Within transition-state theory on rev-vdW-DF2//r2SCAN+rVV10 (no better than guessing on published processes), the initial uptake of tricarbonyl(trimethylenemethane)ruthenium after the inhibitor CF3COOH (100 Pa; a layer with a one-molecule gap in each cell wherever it stays) on adsorbate-free TiN(100) versus a-Si$_{3}$N$_{4}$ with coverages of 4.3 NH$_{2}$ nm⁻² and 4.3 NH nm⁻² (precursor partial pressure 10 Pa) (remark: this method missed its lab check on sticking probabilities; first steps on ideal surfaces, not a film's selectivity; one patch of a glass that a learned potential made; the limits are for a further step that takes 1 s or no time; the slab has a lower form; this approach missed its lab check on selectivity; uptake on Si3N4 is rough; uptake on TiN(100) is rough) is found to have a lower bound on log10 of the TiN(100):Si$_{3}$N$_{4}$ uptake-rate ratio at 150 °C of -15.5, a lower bound on log10 of the TiN(100):Si$_{3}$N$_{4}$ uptake-rate ratio at 250 °C of -15.1, a lower bound on log10 of the TiN(100):Si$_{3}$N$_{4}$ uptake-rate ratio at 350 °C of -14.7, an upper end of the estimated range of log10 of the TiN(100)-to-Si$_{3}$N$_{4}$ uptake rate ratio at 150 °C of 2.5, an upper end of the estimated range of log10 of the TiN(100)-to-Si$_{3}$N$_{4}$ uptake rate ratio at 250 °C of 1.6 and an upper end of the estimated range of log10 of the TiN(100)-to-Si$_{3}$N$_{4}$ uptake rate ratio at 350 °C of 1.0.